{"formula": "wurtzite GaN", "sg": "P63mc", "case": "Cd on Ga's site next to Cd on Ga's site, net spin 3 μB at charge +1 and 2 μB at charge 0", "xc": "DFT-HSE06", "remark": "the spin is unsure; from an extrapolated curve; such barriers missed their lab check, and real ones can be far lower", "Eb (Marcus), hole capture, q = 0 [eV]": 0.05}
{"formula": "cubic In2O3", "case": "Ga substituting for In next to an In vacancy defect, at In sites with 6 O neighbors (average 2.19 Å) and 6 O neighbors (average 2.19 Å), spin moment 3 μB in the +2 charge state and 2 μB in the +1 charge state", "xc": "DFT-HSE06", "remark": "the same atoms are lower as another defect; the carrier changes its orbital on the way; such barriers missed their lab check, and real ones can be far lower", "ΔEb for e⁻ capture (Marcus), initial charge state +2 [eV]": 0.29}
{"formula": "monoclinic HfO2", "sg": "P2_1/c", "case": "oxygen divacancy, at O sites with 3 Hf neighbors (average 2.08 Å) and 3 Hf neighbors (average 2.08 Å), spin moment 1 μB in the +3 charge state and 0 μB in the +2 charge state", "xc": "HISS", "remark": "the pair isn't bound at some charges; the host also self-traps holes; such barriers missed their lab check, and real ones can be far lower", "Eb (Marcus), hole capture, q = +2 [eV]": 2.00}
{"formula": "diamond cubic Si", "case": "substitutional B dopant next to an interstitial Mn atom, total magnetic moment 5 μB for q = +1 and 4 μB for q = 0", "xc": "HISS", "remark": "such barriers missed their lab check, and real ones can be far lower", "ΔEb for e⁻ capture (Marcus), initial charge state +1 [eV]": 0.19, "classical hole trapping barrier from configuration-coordinate potential energy curves, defect charge 0 before capture [eV]": 2.11, "Eb (Marcus), hole capture, q = 0 [eV]": 2.45}
{"formula": "beta-Ga2O3", "sg": "C2/m", "case": "Al substituting for Ga next to an O vacancy defect, 3 Ga around the O site (mean 1.91 Å) and 6 O around the Ga site (mean 2.00 Å), M = 0 μ_B for charge +2, 1 μ_B for charge +1, charge +2 in its metastable form", "xc": "DD-r²SCAN", "remark": "one charge is never the lowest (negative U); the pair isn't bound at some charges; one vibration describes it poorly; the host also self-traps holes; from an extrapolated curve; such barriers missed their lab check, and real ones can be far lower", "Eb (Marcus), hole capture, q = +1 [eV]": 0.35}
{"formula": "4H-SiC", "case": "P substituting for Si next to a Si vacancy defect, Si h site and Si k site, spin polarization 3 μB at q=0, 2 μB at q=-1, metastable atomic arrangement at q=-1", "xc": "DD-r²SCAN", "remark": "the spin is unsure; such barriers missed their lab check, and real ones can be far lower", "ΔEb for e⁻ capture (Marcus), initial charge state 0 [eV]": 1.11, "classical hole trapping barrier from configuration-coordinate potential energy curves, defect charge -1 before capture [eV]": 2.37, "Eb (Marcus), hole capture, q = -1 [eV]": 2.29}
{"formula": "monoclinic ZrO2", "sg": "P2_1/c", "case": "Tc substituting for Zr, total magnetic moment 1 μB for q = -2 and 2 μB for q = -3", "xc": "DFT-HSE06", "remark": "the spin is unsure; a lower electronic state was found; one charge is never the lowest (negative U); one vibration describes it poorly; from an extrapolated curve; such barriers missed their lab check, and real ones can be far lower", "ΔEb for e⁻ capture (Marcus), initial charge state -2 [eV]": 0.36}
{"formula": "beta-Si3N4", "sg": "P6_3/m", "case": "C substituting for Si, total magnetic moment 0 μB for q = 0 and 1 μB for q = -1", "xc": "DD-r²SCAN", "remark": "one charge is never the lowest (negative U); the carrier changes its orbital on the way; such barriers missed their lab check, and real ones can be far lower", "ΔEb for e⁻ capture (Marcus), initial charge state 0 [eV]": 0.03, "Eb (Marcus), hole capture, q = -1 [eV]": 1.06}